DFT results

We ran vdW-DF-cx on V$_2$MoP$_3$ (R32, no. 155) (remark: doubtful: it includes the strain energy of another functional's geometry) and found that its ΔE$_{mix}$ vs. P$\bar{6}$m2 MoP and P$\bar{6}$m2 VP is -12.23 meV per atom.